DFT results

## C15 Al2Sc
RPBE results
remark: doubtful: it includes the strain energy of another functional's geometry
formation energy: -0.48 eV/atom
lab value: formation enthalpy = -141.6 kJ/mol (reaction calorimetry)

## ThTe3, sheet
r2SCAN+SOC results
VBM depth below vacuum: 5.64 eV

## SnPI (No. 8), [010], [001] shear strain component = +1.12%
DFT (PBEsol) results
electron band mass: 0.23 m_e

## ZrCd2 (I4/mmm), +3% biaxial strain in the (001) plane, other dimensions held
revTPSS results
electronic density of states near the Fermi level (within about 0.2 eV): 0.689 states/eV per atom
Fermi velocity averaged over the Fermi surface: 5.016 10⁵ m/s

## GaAuPAs (No. 160)
PET-MAD-S 1.6 (machine-learned potential) results
formation energy: -0.09 eV/atom

## SnMgS2, 2D sheet
DFT (r2SCAN) results
lattice parameter a: 3.997 Å
mean distance to the closest neighbouring atom: 2.483 Å
vertical height h between the lowest and highest atoms: 4.715 Å
shortest Mg nearest-neighbour distance: 2.313 Å
maximum first-shell bond length around magnesium: 2.313 Å

## MoZr3Se4Te4 (No. 156)
rev-vdW-DF2 results
formation energy: -0.81 eV/atom

## RuCo3GeSi3 (R3), +0.75% biaxial strain in the (0001) plane
PET-OMat-S (machine-learned potential) results
mean atomic volume: 12.0 Å³ per atom

## ordered Sn0.5Ge0.4Si0.1 (No. 8)
PET-OMat-S (machine-learned potential) results
lowest q = 0 optical phonon frequency ν_opt (minus sign if imaginary): 40.65 cm⁻¹

## Mo2Zr2TiN5 (R-3m)
WC results
formation energy: -1.50 eV/atom

## SnLi2 (No. 225)
optB86b-vdW results
electronic density of states near the Fermi level (within about 0.2 eV): 0.669 states/eV per atom
Fermi velocity averaged over the Fermi surface: 6.340 10⁵ m/s

## HgCs2GeBr6 (No. 123), biaxially strained by -3% in the (001) plane
DFT (PBEsol) results
calculated energy gap: 0.00 eV